InAl2AsSb2 (space group P3m1), (11-20) surface, 6.6 Å film by r²SCAN => CBM depth below vacuum 4.7 eV